Simulation summary

Crystal  System  Method  Remark  Result
HBr adsorbed on fluorinated α-Al2O3(0001), with 15.3 bridging F per nm²  coverage 0.73 per nm², intact  r²SCAN+rVV10  -  shortest nonbonded distance from adsorbate H to surface F 2.36 Å; largest change in Br-H bond length on adsorption 0.001 Å
NMe3 adsorbed on β-Si3N4(0001) with 6.0 F and 6.0 NH per nm²  not dissociated, surface concentration 0.67E14 cm-2  r²SCAN+rVV10  -  shortest nonbonded distance from adsorbate H to surface F 2.42 Å
SiMe3(NMe2) adsorbed on amorphous SiO2 with 4.1 F per nm²  coverage 0.69 per nm², intact  r²SCAN+rVV10  one small patch, and a learned potential made the glass; the surface is metastable, as it has a lower form  shortest nonbonded distance from adsorbate H to surface F 2.44 Å; largest change in Si-N bond length on adsorption 0.015 Å; largest change in C-H bond length on adsorption 0.011 Å
CH₄* on rutile TiO₂(110) fluorinated with 5.2 on-top and 5.2 bridging F per nm²  not dissociated, surface concentration 0.87E14 cm-2  r²SCAN+rVV10  the surface is metastable, as it has a lower form  shortest nonbonded distance from adsorbate H to surface F 2.63 Å; largest change in C-H bond length on adsorption 0.002 Å
adsorbed HCl on Si(111):F with every surface Si site bearing one F  not dissociated, surface concentration 0.87E14 cm-2  r²SCAN+rVV10  an idealized termination  shortest nonbonded distance from adsorbate H to surface F 2.23 Å; largest change in Cl-H bond length on adsorption 0.002 Å